cleavage of the BI–F bond in gas-phase BFI; B2GP-PLYP-D3(BJ)//ωB97X-D3(BJ) (remark: not checked against measurements); bond dissociation energy at 0 K 5.73 eV
interstitial O in amorphous In-Ga-Zn oxide (In:Ga:Zn = 1:3:6), at a site where it rests at charge 0 as a peroxide ion, with O bonded to Ga at 1.92 Å, Zn at 2.13 Å, Zn at 2.19 Å, and O bonded to Zn at 2.08 Å, Ga at 2.08 Å; HSE06 (relaxed in HSE06) (remark: a learned potential made the glass; not checked against measurements, and a related check on crystals missed; one site in one model; includes a lasting rearrangement of the glass; a lower form of another sort isn't counted); effective correlation energy U -0.97 eV
hafnium-doped R3m InGaZnO4 with a dopant concentration of 1.4×10²¹ cm⁻³ (11.1% of the zinc sites), ordered uncharged dopants in a crystal with separate gallium and zinc layers, r2SCAN-optimized lattice of the undoped material, spin-orbit effects ignored; HSE06 on r2SCAN geometries (remark: not checked against measurements); Fermi level above the conduction band edge (undoped host with as many electrons in jellium) 2.001 eV
polar Pca2₁ phase of ZrO2 with 3.12 cat.% Ba and compensating vacancies on 1.56% of O sites, in-plane cell vectors of the polar phase's (111) plane scaled by -2% biaxial strain, own orientation of lowest energy, one special quasi-random Zr31BaO63 cell; r2SCAN+rVV10; effective coordination number of Ba 6.9; mean bond length of Ba 2.585 Å; effective coordination number of Zr 6.6; mean bond length of Zr 2.130 Å; effective coordination number of O 3.3; mean bond length of O 2.130 Å
a 6-atom Ag cluster on bare Ge(100), with buckled dimers (p(2×2)), lowest flat-lying form; r2SCAN+rVV10; shortest Ag-Ag distance within the cluster 2.73 Å; shortest distance to a surface Ge atom 2.61 Å; net Bader charge on the cluster 0.24 e; net Hirshfeld spin moment on the cluster 0.0 μB; adhesion energy against the free cluster frozen in this shape (positive if bound) 8.08 eV
NaCl-type Al0.67Sc0.33N with calcium substituting for 8.33% of the cations and oxygen for 8.33% of the anions, 0 GPa, Al28Sc16Ca4N44O4 quasirandom supercell, single configuration; r2SCAN+rVV10; volume per cation site 19.73 Å³
Si, interstitial Mg atom, M_tot = 0 μ_B at q = +2, M_tot = 1 μ_B at q = +1; DD-r2SCAN (remark: depends on the cell's size; such values missed their lab check); vertical emission energy if radiative (electron capture at charge +2) 0.29 eV; vertical photoionization energy (electron release from charge +1) 0.30 eV; vertical emission energy if radiative (hole capture at charge +1) 0.85 eV; vertical photoionization energy (hole release from charge +2) 0.86 eV
4H-SiC [P63mc], Nb on C's site, 4H polytype, quasi-cubic (k) C site, charge +1, Nb relaxed off the site, no free-carrier scattering, 1e20 defects/cm³, averaged over directions; r2SCAN + T-matrix and Boltzmann transport (remark: this method missed its lab check on dopants that give free carriers; the defect's scattering is probably a little low); lattice thermal conductivity at 200 K 214 W/(m K); lattice thermal conductivity at 400 K 99.3 W/(m K); lattice thermal conductivity at 600 K 70.7 W/(m K)
amorphous InGaZnO4, O atom (bonded to 3 In; 3.83 Å from the defect) at interstitial H (charge -1; as H on metal; nearest metals Ga at 1.8 Å, In at 2.0 Å, Zn at 2.3 Å, Ga at 2.9 Å and In at 3.2 Å); HSE06 on r2SCAN geometries (remark: such values missed their lab check; a learned potential made the glass; usually not the lowest form at this charge; includes a lasting rearrangement of the glass); quadrupole coupling C_Q of ¹⁷O 4.95 MHz
transfer of (CH3)3CN from adsorbed Mo((CH3)3CN)(NH2) to the Mo/N-terminated β-Mo2N(001) surface to leave adsorbed Mo(NH2); harmonic transition-state theory on optB88-vdW//rev-vdW-DF2 (remark: the same calculation in rev-vdW-DF2 missed its lab check on barriers; the program warned about an electronic state); log10 of the forward rate constant in s⁻¹ (200 °C) -3.6; log10 of the forward rate constant in s⁻¹ (300 °C) -0.7; log10 of the forward rate constant in s⁻¹ (400 °C) 1.2
an O vacancy near the interface of Al2O3 on GaN(0001), 3.1 Å into the amorphous Al2O3 from interface 1, the Ga face, (0001), of GaN against Al2O3, at a site bonded to 3 Al; hybrid DFT (HSE06) (remark: one site in one model; not converged with the cell's size; a lower structure may be missing; this method missed its lab check); effective correlation energy U (charge +1) -0.41 eV
wurtzite AlN [P63mc], Zr on Al's site, charge +1, no free-carrier scattering, averaged over directions; PBEsol (partly with r2SCAN force constants) + T-matrix and Boltzmann transport (remark: the same calculation in r2SCAN missed its lab check on dopants that give free carriers; the defect's scattering is probably a little low); lattice thermal conductivity at 300 K (1e17 defects/cm³) 311 W/(m K); lattice thermal conductivity at 300 K (1e18 defects/cm³) 301 W/(m K); lattice thermal conductivity at 300 K (1e19 defects/cm³) 245 W/(m K); lattice thermal conductivity at 300 K (1e20 defects/cm³) 129 W/(m K); lattice thermal conductivity at 300 K (1e21 defects/cm³) 40.8 W/(m K)
unsupported (011) nanosheet comprising 8 cationic layers of orthorhombic Pca21-HfO2, polar axis [001], 3 added O (peroxo) per side per 37 Å² cell; r2SCAN on r2SCAN+rVV10 geometries (remark: not checked against measurements; includes the effect of the field from its faces' net charge; rough, as the bare film leaves this phase); energy change from the bare film (per O added as a peroxide, taking up O2, negative if favorable) 0.778 eV
the reaction cyclo[C(CHCH3)CHCHCHCH]* → cyclo[C(CHCH2)CHCHCHCH]* + H* on Ru(0001); r2SCAN+rVV10//rev-vdW-DF2 (remark: not checked against measurements); reaction energy (each species adsorbed separately) -0.52 eV
first intermediate in the aqueous cleavage of the Ge-Ge bond of Ge(OGeH3)3-GeH3 (a cluster model of germanium under its native oxide) by water, 3 further explicit waters, in pure water, associative path; at this point: adduct; B3LYP-D4/C-PCM; Ge-Ge distance (bond to the leaving group) 2.444 Å
amorphous Al3Ni, melt-quenched, atoms at rest; r2SCAN + Kubo-Greenwood on PBEsol geometries (remark: this method missed its lab check on glasses; not fully relaxed; a learned potential made the glass); residual resistivity 81.9 μΩ cm
α-cristobalite SiO2(101) surface with 4.9 single silanols/nm², etch step (*O)3SiF + HCl(g) + H2O(g) → (*O)2SiClF + *OH + H2O(g) (HCl breaking the Si-O back bond, with H2O as the proton's relay), computational cell spanning 1.63 nm² in the surface plane; HSE06-D3(BJ)//r2SCAN+rVV10 (remark: not checked against measurements; a better way to the gas may need less); desorption energy of the gaseous product 0.55 eV
all-amorphous Al2O3-on-InGaZnO4 stack, In atom (bonded to 4 O at 2.06 to 2.12 Å; 2.5 Å from the defect's centre; 0.4 Å into the amorphous Al2O3 from the interface) at an O vacancy (charge +2; 2.0 Å into the amorphous Al2O3 from the interface) in a stack; r2SCAN ΔSCF on HSE06 geometries (remark: atoms' shifts narrowly missed their lab check; one small model of the interface; includes a wider rearrangement of the stack; not converged with the cell's size); core-level In 3d binding-energy shift (relative to the same atom without the defect) 0.55 eV
clean Si0.5Ge0.5(001)-(2×1) strained to Si (−2.0%), reaction SiH2Cl2(g) → SiHCl2* + H* (dissociative adsorption) at the two atoms of one dimer (bare Ge and bare Ge), cell cross-section 2.36 nm² parallel to the surface; r2SCAN+rVV10 (remark: one random arrangement of the alloy); length of the new Si-Ge bond in the product 2.36 Å; length of the new H-Ge bond in the product 1.54 Å
rutile-phase TiO2 doped substitutionally with 1 N in place of O and interstitially with 1 H per 16 formula units, lowest in energy of the arrangements tried, relaxed to σij = 0, Cm space group, indexed on the ideal rutile cell with a ≤ b; r2SCAN+rVV10 (remark: not checked against measurements; the rutile cell can't hold a distortion that may lower it); lattice constant a 4.565 Å; lattice constant b 4.627 Å; lattice constant c 2.955 Å; volume per formula unit 31.21 Å³; largest deviation of a cell angle from 90° 0.1 degrees
OH adsorbed on GaN(0001), with OH on three in four of the top Ga atoms and H2O on the rest, coverage 0.95 per nm², reacted: OH2 (with H from the surface, unbound); r2SCAN+rVV10 (remark: not checked against measurements; the slab has an unscreened polarization field; the surface is metastable, as it has a lower form; other products may be lower); reactive adsorption energy from the gas (negative if exothermic) -0.79 eV
an adlayer of atomic P on Mo(110), 1.12 nm² cell; r2SCAN+rVV10//rev-vdW-DF2 (remark: at best metastable in rev-vdW-DF2; a forced packing, past saturation); mean formation energy per adsorbate (17.8 per nm², against PH3(g) and H2(g)) -0.91 eV
Mo–Cs pair (neutral atoms, isolated), lowest electronic state found, unrestricted calculation; scalar-relativistic r2SCAN; net number of unpaired spins (2.4 Å apart) 5; net number of unpaired spins (2.6 Å apart) 5; net number of unpaired spins (2.8 Å apart) 5; net number of unpaired spins (3 Å apart) 5
phosphorus atom replacing indium in a free-standing InSe monolayer; r2SCAN+rVV10 (remark: not checked against measurements); formation energy when neutral (from black P and solid In) 2.46 eV